Calculated properties

## Hf3Au2Al [Fd-3m], neutral Au-on-Al antisite, 24-atom cell
r²SCAN results
average outward relaxation of the first-neighbor shell around the defect: 0.085 angstrom
largest host-atom relaxation distance: 0.086 angstrom

## ScInAl2N4 [P3m1], neutral In-on-Sc antisite (site 2 of 2), 48-atom cell
r²SCAN results
average outward relaxation of the first-neighbor shell around the defect: 0.063 angstrom
largest host-atom relaxation distance: 0.070 angstrom

## Pd4FeTi [Cmmm, No. 65], neutral antisite palladium on the iron sublattice, 36-atom simulation cell
r²SCAN results
remark: doubtful
average outward relaxation of the first-neighbor shell around the defect: 0.016 angstrom
largest host-atom relaxation distance: 0.046 angstrom

## CsB3H8 [Cmcm], neutral H vacancy (site 1 of 3), 72-atom cell
HSE results
average outward relaxation of the first-neighbor shell around the defect: 0.037 angstrom
largest host-atom relaxation distance: 0.839 angstrom

## MgIrPtZn [F-43m], neutral Mg-on-Ir antisite, 32-atom cell
r²SCAN results
average outward relaxation of the first-neighbor shell around the defect: 0.084 angstrom
largest host-atom relaxation distance: 0.094 angstrom

## Ca2N [R-3m], neutral N vacancy, 36-atom cell
r²SCAN results
average outward relaxation of the first-neighbor shell around the defect: 0.186 angstrom
largest host-atom relaxation distance: 0.190 angstrom

## Al7InP2As6 [R3m, No. 160], neutral aluminum vacancy defect (site 1 of 7), 48-atom simulation cell
r²SCAN results
average outward relaxation of the first-neighbor shell around the defect: -0.144 angstrom
largest host-atom relaxation distance: 0.155 angstrom

## Si5C [P-4m2, No. 115], neutral silicon vacancy defect (site 3 of 6), 48-atom simulation cell
r²SCAN results
average outward relaxation of the first-neighbor shell around the defect: -0.330 angstrom
largest host-atom relaxation distance: 0.362 angstrom

## Ga3Mn [P4_2/mnm, No. 136], neutral gallium vacancy defect (2-fold site), 32-atom simulation cell
GGA-PBEsol results
remark: doubtful: the result may have an error that comes from the set-up or the analysis
average outward relaxation of the first-neighbor shell around the defect: 0.189 angstrom

## Nb3WVC5 [R3m], neutral Nb vacancy (site 2 of 3), 40-atom cell
r²SCAN results
average outward relaxation of the first-neighbor shell around the defect: 0.040 angstrom
largest host-atom relaxation distance: 0.177 angstrom

## Y2Ge [P31m, No. 157], neutral germanium vacancy defect (site 2 of 2), 27-atom simulation cell
r²SCAN results
average outward relaxation of the first-neighbor shell around the defect: 0.074 angstrom
largest host-atom relaxation distance: 0.250 angstrom

## Pb3Cd3S4Se2 [Cm], neutral Cd vacancy (next to 4 S), 36-atom cell
r²SCAN results
average outward relaxation of the first-neighbor shell around the defect: 0.236 angstrom
largest host-atom relaxation distance: 0.717 angstrom